[DFT (r2SCAN)] orthorhombic Lu5TiZn6 (Immm, no. 71), lattice fixed to that of Y5TiZn6: mean distance to the nearest neighbour = 2.971 Å, mean distance from the Lu site to its 14 nearest neighbours = 3.226 Å
[hybrid DFT (HSE06)] tetragonal Sr2Sc2O5 (P4/mmm, no. 123), uniaxial strain ∥ [100]: -3%, transverse dimensions constant: mean distance to the nearest neighbour = 2.157 Å, shortest distance from Sc to its first shell of neighbours = 1.959 Å, longest distance from Sc to its first shell of neighbours = 2.053 Å
[hybrid DFT (HSE06)] orthorhombic BaSrPbF6 (Imm2, no. 44), uniaxial strain ∥ [100]: +2%, transverse dimensions constant: mean distance to the nearest neighbour = 2.547 Å, shortest distance from Sr to its first shell of neighbours = 2.527 Å, longest distance from Sr to its first shell of neighbours = 2.599 Å
[DFT (r2SCAN)] KAg3CdC6N6 (P312), +1.5% biaxial strain in the (0001) plane, other dimensions held: mean distance to the nearest neighbour = 1.492 Å, shortest distance from N to its first shell of neighbours = 1.166 Å, longest distance from N to its first shell of neighbours = 1.166 Å
[DFT-PBEsol] trigonal Ag2Cu4Pd3Sn3 (P3m1, no. 156), lattice fixed to that of Ag2Cu4Ni3Sn3: mean distance to the nearest neighbour = 2.589 Å, mean distance from the Pd site to its 14 nearest neighbours = 2.835 Å
[DFT (r2SCAN)] trigonal BaHg2P2 (P-3m1, no. 164), lattice fixed to that of RaHg2P2: mean distance to the nearest neighbour = 2.785 Å, mean distance from the Ba site to its 12 nearest neighbours = 3.531 Å
[DFT-PBEsol] rhombohedral Fe3Ge2 (R-3m, no. 166), ↑↑↓ spin order: mean distance to the nearest neighbour = 2.436 Å
[DFT (r2SCAN)] orthorhombic Ti6CdSn (Pmm2, no. 25), lattice fixed to that of Ti6InSn: mean distance to the nearest neighbour = 2.837 Å, mean distance from the Cd site to its 12 nearest neighbours = 2.951 Å